First-principles data

r2SCAN+U predicts that monoclinic Eu<sub>2</sub>FeB<sub>2</sub>O<sub>6</sub> [No. 12] has a net spin moment of 0.91 μ_B/atom.
r2SCAN+U gives triclinic CuPbCa<sub>2</sub>F<sub>8</sub> [No. 2] a net spin moment of 0.08 μ_B/atom.
r2SCAN+U+rVV10 gives trigonal VAlKCl<sub>6</sub> [No. 163] a net spin moment of 0.00 μ_B/atom.
DFT-r2SCAN gives NiPt4Ag [P4/mmm] a net spin moment of 0.31 μ_B/atom.
DFT-r2SCAN predicts that Ta3Cr8Ga [P3m1] has a net spin moment of 0.00 μ_B/atom.
DFT-r2SCAN gives rhombohedral Sn<sub>2</sub>Ni<sub>4</sub>MnCr [No. 166] a net spin moment of 1.06 μ_B/atom.
r2SCAN+U predicts that orthorhombic FeCu<sub>3</sub>La<sub>2</sub>Sr<sub>2</sub>O<sub>10</sub> [No. 55] has a net spin moment of 0.00 μ_B/atom.
DFT-r2SCAN predicts that hexagonal Fe<sub>3</sub>MnHf<sub>2</sub> [No. 194] has a net spin moment of 1.20 μ_B/atom.
r2SCAN+U predicts that monoclinic CrCaGe<sub>2</sub>O<sub>6</sub> [No. 14] has a net spin moment of 0.00 μ_B/atom.
DFT-r2SCAN predicts that cubic AlRuFeHf [No. 216] has a net spin moment of 0.00 μ_B/atom.
DFT-r2SCAN gives monoclinic IrLu<sub>3</sub>O<sub>7</sub> [No. 11] a net spin moment of 0.00 μ_B/atom.
DFT-r2SCAN predicts that WCr3B4 [Imm2] has a net spin moment of 0.00 μ_B/atom.
DFT-r2SCAN predicts that rhombohedral Ti<sub>2</sub>N [No. 166] has a net spin moment of 0.00 μ_B/atom.
DFT-r2SCAN gives RaMnAm2S5 [I4/mcm] a net spin moment of 1.89 μ_B/atom.
r2SCAN+U predicts that orthorhombic SrCoAsO<sub>5</sub>H [No. 19] has a net spin moment of 0.00 μ_B/atom.
DFT-r2SCAN predicts that Ta2Cr3Ga [R-3m] has a net spin moment of 0.00 μ_B/atom.